With SevenNet-0 (machine-learned potential), we obtain for Sc3CoPt2 [P4/mmm] a lowest Γ-point phonon frequency excluding acoustic modes (imaginary reported as negative) of 50.81 cm⁻¹.
With mBEEF, we obtain for Cd2La2Sb2N [I4/mmm] (constrained to the Mg2La2Sb2N lattice) a DOS within ~0.2 eV of EF of 0.366 states/eV per atom.
With MACE-MPA-0 (machine-learned potential), we obtain for MoPdGe [P-62m] (remark: doubtful: it relaxed to a cell whose proportions differ from the given one's by over 8%) a C44 of 114.8 GPa, a νH of 0.354, a longitudinal wave speed cL in a polycrystal of 5.309 km/s, a vt (polycrystal) of 2.527 km/s and a Debye characteristic temperature from elastic data of 343.6 K.
Calculations on Cs2PtS2 [Immm] with HSE06@PBE yield a calculated lowest direct band-gap energy E_dir of 2.704 eV.
With PET-OMAD-S+D3(BJ) (machine-learned potential), we obtain for SrB2S4 [Cccm] (remark: without LO-TO splitting) a highest optical phonon frequency at Γ of 806 cm⁻¹.
With LDA, we obtain for B2NP [P3m1] (+3% equibiaxial strain in (10-10), other strain components zero) an E(ε) − E(0) of 28.39 meV per atom and an average in-plane stress (tensile positive) of 17.03 GPa.
Calculations on Ca3InO [Pm-3m] with GGA-PBEsol (remark: without LO-TO splitting) yield a highest optical phonon frequency at Γ of 271 cm⁻¹.
Calculations on VIr3 [P63/mmc] with GGA-PBEsol yield a room-temperature resistivity of 12 μΩ·cm.
Calculations on La5YAu4Li2 [I4mm] with r2SCAN+SOC yield a heat of formation of -0.6 eV per atom.
Calculations on Ti2HfGa5 [I4mm] with r²SCAN yield a volume per atom of 16 A^3/atom.
Calculations on MgZn4SSe4 [R3m] (at 3 gigapascals) with r²SCAN yield a unit-cell edge length a of 3.942 Å, a unit-cell parameter c of 48.55 Å, a mass density of 4.831 g/cm3, an average nearest-neighbor distance of 2.395 Å, a shortest bond length from Zn to its first coordination sphere of 2.303 Å and a maximum distance from Zn to its first-shell neighbors of 2.425 Å.
Calculations on PtFe2Pd [P4/mmm] with WC yield a net spin moment of 1.6 μB/atom.
With GGA-PBEsol, we obtain for Hf2NiSn3 [R-3m] (constrained to the Hf2NiAl3 lattice) a lowest Γ-point phonon frequency excluding acoustic modes (imaginary reported as negative) of -51.05 cm⁻¹.
With r2SCAN+SOC, we obtain for Sc4Sb3Se [Pm-3m] a DOS within ~0.2 eV of EF of 0.291 states/eV per atom.
With HSE06+BSE, we obtain for CsC2O2 [C2/m] a binding energy of the lowest Q = 0 exciton of 2.903 eV.
Calculations on Ta2AgPdAl2 [C2/m] with r²SCAN yield a lowest Γ-point phonon frequency excluding acoustic modes (imaginary reported as negative) of 50.54 cm⁻¹.
Calculations on Zn5S3Te2 [C2] (+3% uniaxial strain along [010]) with GGA-PBEsol yield an E(ε) − E(0) of 3.295 meV per atom and a longitudinal stress in uniaxial tension (+) or compression (−) of 1.630 GPa.
With RPA@r2SCAN, we obtain for NaAgS [F-43m] a heat of formation of -0.7 eV per atom.
With HISS, we obtain for In5PSb4 [R3m] (+1.5% isotropic strain within the (0001) plane) an E(ε) − E(0) of 4.935 meV per atom and an average in-plane stress (tensile positive) of 1.583 GPa.
With GGA-PBEsol, we obtain for PdAuIn2 [P-3m1] (+1.5% isotropic strain within the (0001) plane) a volume per atom of 21 A^3/atom.
Calculations on CdZn3Se2Te2 [Pm] (-1.2% isotropic strain within the (010) plane) with Stillinger-Weber (force field) (remark: without LO-TO splitting) yield a highest optical phonon frequency at Γ of 309 cm⁻¹.
Calculations on BaFeRhP2 [I-4m2] ([001] axis strained by +1%, remaining dimensions unchanged) with PET-OMat-S (machine-learned potential) yield a lowest Γ-point phonon frequency excluding acoustic modes (imaginary reported as negative) of 80.62 cm⁻¹.
With MACE-MPA-0 (machine-learned potential), we obtain for In3GaN3Sb [R3m] (remark: without LO-TO splitting) a highest optical phonon frequency at Γ of 535 cm⁻¹.
Calculations on Ba3AlO4F [I4/mcm] with HSE (remark: without LO-TO splitting) yield a highest optical phonon frequency at Γ of 700 cm⁻¹.